Crystal  Symmetry  Case  Theory  Result
rhombohedral TaW₆Mo  R-3m  strained +6.75% in shear between [0001] and [1-100]  DFT-r2SCAN  average distance from each atom to its closest neighbor 2.725 Å; shortest W nearest-neighbour distance 2.723 Å; longest W–neighbour distance in the first coordination sphere 2.831 Å
RbCa4AsO3  P-6m2  +1.6% uniaxial strain along [0001], other dimensions held  DFT-PBE  average distance from each atom to its closest neighbor 2.404 Å; shortest O nearest-neighbour distance 2.189 Å; longest O–neighbour distance in the first coordination sphere 2.242 Å
tetragonal Fe₅Co₂Ni₃  P4/mmm  strained +3.38% in shear between [001] and [110]  DFT-PBEsol  average distance from each atom to its closest neighbor 2.435 Å; shortest Co nearest-neighbour distance 2.423 Å; longest Co–neighbour distance in the first coordination sphere 2.541 Å
Mg2Zn3S4Se  R3m  on the lattice of Cd2Zn3S4Se  DFT-PBEsol  average distance from each atom to its closest neighbor 2.390 Å; average distance from the Mg site to its 4 nearest neighbors 2.454 Å